Compound	Functional	Result
O/Cu(111) (ε = +0.5%)	the mean of r2SCAN and BEEF-vdW	O adsorption energy at 1/4 ML -1.57 eV; O adsorption energy from 1/4 to 1/2 ML -0.27 eV; O adsorption energy from 1/2 to 1 ML 1.15 eV; change in work function at 1/4 ML 0.99 eV; upright O vibration at 1/4 ML 461 cm⁻¹; energy of swapping the top two layers under oxygen 0.00 eV/atom
O on Ni–Cu–Ni(111) under +4.8% strain	r2SCAN (VASP, free layers: 2, k points: 12, layers: 4)	O adsorption energy at 1/4 ML -3.06 eV; upright O vibration at 1/4 ML 469 cm⁻¹
oxygen on Re(0001) at +9% strain	BEEF-vdW (VASP)	O adsorption energy at 1/4 ML -3.66 eV; O adsorption energy from 1/4 to 1/2 ML -3.53 eV; O adsorption energy from 1/2 to 1 ML -3.12 eV
O/Ag(1 ML)/Au(111)	the mean of r2SCAN and BEEF-vdW	O adsorption energy at 1/4 ML -0.45 eV; O adsorption energy from 1/4 to 1/2 ML 0.54 eV; O adsorption energy from 1/2 to 1 ML 1.53 eV; change in work function at 1/4 ML 1.15 eV; upright O vibration at 1/4 ML 378 cm⁻¹; energy of swapping the top two layers under oxygen 0.026 eV/atom
O/Mo(110) (ε = +1.6%)	the mean of r2SCAN and BEEF-vdW	O adsorption energy at 1/4 ML -4.30 eV; upright O vibration at 1/4 ML 474 cm⁻¹; energy of swapping the top two layers under oxygen 0.00 eV/atom
oxygen on a monolayer of Rh on Ru on Rh(111)	RPA (VASP, free layers: 2, layers: 4)	O adsorption energy at 1/4 ML -1.65 eV; O adsorption energy from 1/4 to 1/2 ML -1.11 eV